* bare TiN (100) substrate, Si atom (in C3H9Si; bonded to 3 C, and to N of the surface) of the adsorbed product of the step SiMe3(NHSiMe3) → SiMe3* + NHSiMe3*, adsorbed at an areal density of 0.86/nm²: r2SCAN ΔSCF on r2SCAN+rVV10 geometries (remark: not checked against measurements; the program warned about the relaxation's electronic state; the product may have lower forms) initial-state part of the Si 2p3/2 shift (relative to Si bonded to N and 3 C in gaseous SiMe3(NHSiMe3), after adding the adsorbate-free surface's work function) 0.61 eV